MACE-MPA-0 (machine-learned potential) run on LaRuSbO6 (P312) finished: ΔE_f = -2.1 eV atom⁻¹